[PET-OMat-S (machine-learned potential)] Ti-Co-Ni-Zn compound TiCoNiZn (space group No. 119): E_form = -0.36 eV atom⁻¹
[MS0] BaLaPd2Ga2 (space group P-3m1), Au substituting for Pd, 1 in 8: density of states within about 0.4 eV of the Fermi energy = 0.772 states/eV per atom
[HSE06+D3(BJ)] BiSbAs2 (space group No. 160), magnesium atom occupying an antimony lattice site (Mg_Sb), 1 in 7: substitution energy = -0.85 eV
[DD-r²SCANH] W2SSe2Te (space group P3m1), neutral W vacancy (next to 3 Se and 3 Te), 24-atom cell (remark: doubtful): calculated occupied-unoccupied gap = 0.119 eV, total spin moment ms of the cell = 0.000 Bohr magnetons